Simulation summary

r2SCAN predicts that Y2Ga2Ge [C2/m] has a reflectance (450 nm) of 48 %, a reflectance (550 nm) of 49 %, a reflectance (633 nm) of 48 % and a reflectance (650 nm) of 48 %.
r2SCAN gives BaZn2AlGe [I4mm] a bulk modulus of 56 GPa.
r²SCAN+rVV10 predicts that BiSb [P2/m] has a calculated band gap with spin-orbit coupling of 0.00 eV.
r2SCAN predicts that Ti3PtN [Imma] has an interband ε2 (0.5 eV) of 42, an interband ε2 (0.75 eV) of 44, an interband ε2 (1 eV) of 35, an interband ε2 (1.25 eV) of 33, an interband ε2 (1.5 eV) of 26 and an interband ε2 (2 eV) of 20.
r2SCAN predicts that Sr3Ag3Al8 [Immm] has a mean Bader charge (Sr) of 1.30 e, a mean Bader charge (Ag) of -1.09 e and a mean Bader charge (Al) of -0.08 e.
r²SCAN+rVV10 gives C14H26CdN2O12 [P-1] a hole mass (at 2° from [1−1−1]) of 8.9 m_e and a hole mass (at 27° from [11−1]) of 26 m_e.
r²SCAN+U+rVV10 gives CaAg2MnBr6 [R-3] a hole mass (in the ab plane) of 4.0 m_e and a hole mass (along c) of 16 m_e.
r2SCAN gives CaPd4SnP2 [P4/mmm] a plasma frequency of 4.82 eV, a rms Fermi velocity of 6.39 ×10⁵ m/s, a resistivity times mean free path of 13.9 ×10⁻¹⁶ Ω m², a lowest plasma frequency of 3.95 eV, a highest plasma frequency of 5.20 eV and a resistivity times mean free path along best axis of 12.0 ×10⁻¹⁶ Ω m².
r²SCAN+rVV10 predicts that YInTe2 [P3m1] has an electron density of states mass of 2.6 m_e, an effective density of conduction states at 300 K of 1e+20 per cm³, a distance to the next conduction band of 0.30 eV, a hole mass of 0.32 m_e, a hole density of states mass of 1.1 m_e and an effective density of valence states at 300 K of 3e+19 per cm³.
r2SCAN gives Pd5P2 [C2/c] a field gradient Vzz (P) of 1.91 ×10²¹ V/m² and a field gradient's asymmetry (P) of 0.37.
r2SCAN gives Sr2Rh5Bi4 [Fmmm] a calculated band gap of 0.0 eV.
r²SCAN+rVV10 predicts that C10H12Br4CuN2 [C2/c] has a formation energy of -0.2 eV per atom.